Task: estimate the DFT-PBEsol result for the potassium scandium fluoride K3ScF6 [Fm-3m] (lattice fixed to that of K3GaF6).
Answer: mean distance to the nearest neighbour 2.246 Å and mean distance from the Sc site to its 6 nearest neighbours 1.983 Å

Q: What does DFT-PBE give for a sheet of ordered ReS1.5Se0.5 (lattice fixed to that of W2S3Se)?
A: The mean distance to the nearest neighbour is 2.424 Å, the height between the outermost atoms is 3.399 Å and the mean distance from the Re site to its 6 nearest neighbours is 2.459 Å.

Task: estimate the DFT-PBE result for ZnCr2Se4 [Fd-3m] (-2.4% uniaxial strain along [111], other dimensions held).
Answer: mean distance to the nearest neighbour 2.475 Å, shortest distance from Cr to its first shell of neighbours 2.522 Å and longest distance from Cr to its first shell of neighbours 2.528 Å

Task: estimate the DFT-PBEsol result for Fe2CoPd intermetallic [P4/mmm] (-1.5% biaxial strain in (001), no Poisson relaxation).
Answer: mean distance to the nearest neighbour 2.466 Å, shortest distance from Co to its first shell of neighbours 2.411 Å and longest distance from Co to its first shell of neighbours 2.661 Å

Q: What does PBE+D3(BJ) give for MoSeTe [R3m] (+2.4% biaxial strain in (0001), no Poisson relaxation)?
A: The mean distance to the nearest neighbour is 2.612 Å, the shortest distance from Mo to its first shell of neighbours is 2.557 Å and the longest distance from Mo to its first shell of neighbours is 2.721 Å.

Task: estimate the DFT-PBEsol result for the copper indium selenide CuInSe2 [P3m1] (+2% biaxial strain in (0001), no Poisson relaxation).
Answer: mean distance to the nearest neighbour 2.483 Å, shortest distance from Se to its first shell of neighbours 2.433 Å and longest distance from Se to its first shell of neighbours 2.694 Å

Q: What does DFT-PBEsol give for the molybdenum cobalt sulfide Mo2CoS4 [C2/m] (+1.5% biaxial strain in (001), no Poisson relaxation)?
A: The mean distance to the nearest neighbour is 2.314 Å, the shortest distance from S to its first shell of neighbours is 2.276 Å and the longest distance from S to its first shell of neighbours is 2.580 Å.

Task: estimate the DFT-PBE result for ordered ZnS0.6Se0.4 [R3m] (+2% [1-100] uniaxial strain, lateral dimensions fixed).
Answer: mean distance to the nearest neighbour 2.399 Å, shortest distance from Zn to its first shell of neighbours 2.364 Å and longest distance from Zn to its first shell of neighbours 2.499 Å

Q: What does DFT-r2SCAN give for κ-Al2O3 (+2% biaxial strain in (001), no Poisson relaxation)?
A: The mean distance to the nearest neighbour is 1.816 Å, the shortest distance from O to its first shell of neighbours is 1.761 Å and the longest distance from O to its first shell of neighbours is 2.260 Å.

Task: estimate the DFT (LDA) result for BaGd intermetallic [Pm-3m] (+2% biaxial strain in (001), no Poisson relaxation).
Answer: mean distance to the nearest neighbour 3.738 Å, shortest distance from Gd to its first shell of neighbours 3.738 Å and longest distance from Gd to its first shell of neighbours 3.738 Å

Q: What does PBE+D3(BJ) give for the cadmium tin sulfide CdSnS3 [R3m] (+3% [1-100] uniaxial strain, lateral dimensions fixed)?
A: The mean distance to the nearest neighbour is 2.565 Å, the shortest distance from S to its first shell of neighbours is 2.449 Å and the longest distance from S to its first shell of neighbours is 3.247 Å.

Q: What does PBE+D3(BJ) give for the indium telluride In3Te4 [R-3m] (+2.4% biaxial strain in (0001), no Poisson relaxation)?
A: The mean distance to the nearest neighbour is 2.983 Å, the shortest distance from In to its first shell of neighbours is 2.917 Å and the longest distance from In to its first shell of neighbours is 3.242 Å.

Q: What does PBE+D3(BJ) give for the vanadium platinum sulfide VPt2S6 [C2/m] (lattice fixed to that of VPt2Se6)?
A: The mean distance to the nearest neighbour is 2.428 Å and the mean distance from the S site to its 3 nearest neighbours is 2.432 Å.

Q: What does DFT (LDA) give for Ru3PtRh2 intermetallic [P3m1] (-3% biaxial strain in (0001), no Poisson relaxation)?
A: The mean distance to the nearest neighbour is 2.576 Å, the shortest distance from Ru to its first shell of neighbours is 2.542 Å and the longest distance from Ru to its first shell of neighbours is 2.699 Å.

Task: estimate the DFT-r2SCAN result for the calcium copper phosphide CaCuP [P63/mmc] (+3% [0001] uniaxial strain, lateral dimensions fixed).
Answer: mean distance to the nearest neighbour 2.571 Å, shortest distance from Ca to its first shell of neighbours 3.081 Å and longest distance from Ca to its first shell of neighbours 3.081 Å

Q: What does DFT-PBE give for YTiCoNi [Pmc21] (on the lattice of YScCoNi)?
A: The mean distance to the nearest neighbour is 2.451 Å.

Task: estimate the DFT-PBE result for the indium gallium oxide InGaO3 [R3c] (lattice fixed to that of InAlO3).
Answer: mean distance to the nearest neighbour 1.951 Å and mean distance from the Ga site to its 6 nearest neighbours 1.982 Å

Q: What does DFT-PBEsol give for Pb3S2Se [Immm] (+1.5% uniaxial strain along [100], other dimensions held)?
A: The mean distance to the nearest neighbour is 2.974 Å, the shortest distance from Pb to its first shell of neighbours is 2.966 Å and the longest distance from Pb to its first shell of neighbours is 3.061 Å.

Task: estimate the DFT-PBEsol result for Li2Ag3 [I4/mmm] (+2.4% biaxial strain in the (001) plane, other dimensions held).
Answer: mean distance to the nearest neighbour 2.730 Å, shortest distance from Li to its first shell of neighbours 2.718 Å and longest distance from Li to its first shell of neighbours 3.288 Å

Task: estimate the DFT-r2SCAN result for the barium titanium tantalum oxide Ba2TiTaO6 [P4/mmm] (lattice fixed to that of Pb2TiTaO6).
Answer: mean distance to the nearest neighbour 2.151 Å and mean distance from the Ba site to its 12 nearest neighbours 2.835 Å

Q: What does DFT-PBEsol give for the hafnium zirconium titanium oxide HfZrTi2O8 [Pmm2] (+3% [001]/[010] shear strain)?
A: The mean distance to the nearest neighbour is 1.978 Å, the shortest distance from Zr to its first shell of neighbours is 2.021 Å and the longest distance from Zr to its first shell of neighbours is 2.179 Å.

Task: estimate the DFT-PBE result for ordered Mg0.5Hg0.5Se [P-4m2] (lattice fixed to that of CdHgSe2).
Answer: mean distance to the nearest neighbour 2.676 Å and mean distance from the Mg site to its 4 nearest neighbours 2.650 Å

Task: estimate the DFT-r2SCAN result for the strontium lead titanium oxide SrPbTi2O6 [Amm2] (remark: doubtful).
Answer: mean distance to the nearest neighbour 2.012 Å

Task: estimate the DFT-PBEsol result for ordered Ge0.5Si0.5O2 [Pc] (+1.5% [010] uniaxial strain, lateral dimensions fixed).
Answer: mean distance to the nearest neighbour 1.666 Å, shortest distance from O to its first shell of neighbours 1.619 Å and longest distance from O to its first shell of neighbours 1.756 Å

Q: What does DFT (LDA) give for the zinc antimonide ZnSb [Pbca] (lattice fixed to that of CdSb)?
A: The mean distance to the nearest neighbour is 2.737 Å and the mean distance from the Zn site to its 5 nearest neighbours is 2.819 Å.

Q: What does DFT-PBEsol give for the lithium cobalt manganese oxide Li2CoMn3O8 [R3m] (+1% biaxial strain in (0001), no Poisson relaxation)?
A: The mean distance to the nearest neighbour is 1.895 Å, the shortest distance from Co to its first shell of neighbours is 1.888 Å and the longest distance from Co to its first shell of neighbours is 1.962 Å.

Q: What does DFT-PBE give for ordered Zr0.25Ti0.75N [C2/m] (+1.5% [001] uniaxial strain, lateral dimensions fixed)?
A: The mean distance to the nearest neighbour is 2.124 Å, the shortest distance from N to its first shell of neighbours is 2.088 Å and the longest distance from N to its first shell of neighbours is 2.281 Å.

Q: What does DFT-PBE give for Pd8PI [P-4] (+2% [110] uniaxial strain, lateral dimensions fixed)?
A: The mean distance to the nearest neighbour is 2.415 Å, the shortest distance from Pd to its first shell of neighbours is 2.354 Å and the longest distance from Pd to its first shell of neighbours is 2.423 Å.

Task: estimate the DFT-PBEsol result for ordered Mg0.8Zn0.2O [R-3m] (-1.5% [0001] uniaxial strain, lateral dimensions fixed).
Answer: mean distance to the nearest neighbour 2.095 Å, shortest distance from O to its first shell of neighbours 2.083 Å and longest distance from O to its first shell of neighbours 2.125 Å

Q: What does DFT (LDA) give for ordered Ba0.5Sr0.5O [R-3m] (+1.5% [0001]/[11-20] shear strain)?
A: The mean distance to the nearest neighbour is 2.595 Å, the shortest distance from O to its first shell of neighbours is 2.565 Å and the longest distance from O to its first shell of neighbours is 2.721 Å.

Q: What does DFT-PBE give for ordered KBr0.5I0.5 [P4/mmm] (+4.5% [100]/[001] shear strain)?
A: The mean distance to the nearest neighbour is 3.542 Å, the shortest distance from I to its first shell of neighbours is 3.666 Å and the longest distance from I to its first shell of neighbours is 3.720 Å.

Q: What does DFT-PBEsol give for the magnesium zinc oxide Mg2ZnO3 [I4/mmm] (+1.6% biaxial strain in (001), no Poisson relaxation)?
A: The mean distance to the nearest neighbour is 2.107 Å, the shortest distance from Mg to its first shell of neighbours is 2.095 Å and the longest distance from Mg to its first shell of neighbours is 2.153 Å.